Computed values

## InSb (space group Pmna), uniaxially strained by -3% along [001]
HSE06 results
calculated VBM–CBM gap: 0.00 eV
lab value: unstrained InSb (cubic, F-43m): band gap = 0.18 eV (300 K)

## Cu$_{2}$Ag$_{2}$Ru$_{3}$ (space group I4mm)
r²SCAN results
DOS near E$_{F}$ (about ±0.2 eV): 0.940 states/eV per atom

## ReCaF$_{6}$ (space group R$\bar{3}$), -2.4% strain along the [0001] axis, no transverse cell relaxation
PBEsol results
largest atomic spin magnetic moment: 2.349 μ_B
median ħω of optical transitions: 10.77 eV
E$_{strain}$: 1.659 meV per atom
uniaxial stress (tension positive): -0.648 GPa

## HfZr2S3Te3 (space group Cm), +1.2% biaxial strain in the (001) plane
r²SCAN+D3(BJ) results
length of lattice vector a: 19.95 Å
b: 3.831 Å
unit cell dimension c: 6.486 Å
mass density: 5.653 g/cc
average nearest-neighbor distance: 2.652 Å
shortest S–X distance (X in the first shell): 2.490 Å

## KCdPS4 (space group I-4)
PBEsol results
remark: doubtful
m$_{h}$* (harmonic average over directions): 2.825 mₑ

## Lu$_{4}$CaSrO$_{8}$ (space group Amm2)
MS-PBEl results
m$_{h}$* (harmonic average over directions): 1.408 mₑ

## Os$_{2}$B$_{3}$ (space group P6$_{3}$/mmc)
LDA results
calculated VBM–CBM gap: 0.00 eV

## YFeC2 (space group P4/nmm)
PBEsol results
V/N: 11.1 A^3/atom